DFT results

At the r²SCAN level, the (0001) surface plane of trigonal Cu2HfP2 (No. 164) (t_film = 6.1 Å) (remark: doubtful: it includes the strain energy of another functional's geometry) shows a specific surface energy of 0.73 J m⁻².
At the PBE level, the (010) surface plane of monoclinic CrF2 (No. 14) (t_film = 11.6 Å) (remark: doubtful: it includes the strain energy of another functional's geometry) shows a specific surface energy of 0.79 J m⁻².